Crystal, Space group, System, Theory, Density [g/cm³], Mean distance to the nearest neighbour [Å], Lattice constant a [Å], Lattice constant c [Å], Mean distance from Pt to its 8 nearest neighbours [Å], Mean distance from Pd to its 8 nearest neighbours [Å]
Tm2PdPtSb2, P-4m2, "superlattice, 1/1 stacking", PBEsol, 10.59, 2.820, 4.607, 6.519, 2.822, 2.822